DFT results

* diamond cubic Si (Fd-3m), Ag on Si's site, charge -2, spin 1/2, about C1 symmetry, nucleus: Si with 3 Si at 2.32 to 2.36 Å and 1 Ag at 2.44 Å, with the most spin: DFT-HSE06 (remark: the isotropic part lacks core polarization) isotropic hyperfine constant a(²⁹Si) -204 MHz, anisotropic HF interaction constant b for ²⁹Si (defined by A∥ = a + 2b) -30.7 MHz
* 4H-SiC (No. 186), (Ti_Si + V_C) complex, 4H polytype, charge +1, spin 1/2, on the hexagonal site of C and the quasi-cubic site of Si, about Cs symmetry, nucleus: Si with 3 C at 1.85 to 1.88 Å, 3.0 Å from the atom with the most spin, mean of 2 alike: DD-PBE0 on HSE06 geometries (remark: the isotropic part lacks core polarization) isotropic hyperfine constant a(²⁹Si) -20.9 MHz, anisotropic HF interaction constant b for ²⁹Si (defined by A∥ = a + 2b) -6.31 MHz
* beta-Si3N4, (V_N + H_i) complex, charge +1, spin 1/2, on the N site with 3 Si at a mean 1.73 Å, about Cs symmetry, nucleus: Si with 3 N at 1.71 to 1.73 Å, with the most spin: PBEsol on HSE06 geometries (remark: this charge is never the stable one; the isotropic part lacks core polarization) isotropic hyperfine constant a(²⁹Si) -326 MHz, anisotropic HF interaction constant b for ²⁹Si (defined by A∥ = a + 2b) -23.7 MHz
* alpha-quartz SiO2, (P_Si + F_i) complex, charge +1, spin 1/2, about C1 symmetry, nucleus: Si with 4 O at 1.59 to 1.68 Å, 1.68 Å from the atom with the most spin: DFT-HSE06 (remark: HSE06, which gave the structure, may spread the hole too far; the isotropic part lacks core polarization) isotropic hyperfine constant a(²⁹Si) 25.1 MHz, anisotropic HF interaction constant b for ²⁹Si (defined by A∥ = a + 2b) -1.05 MHz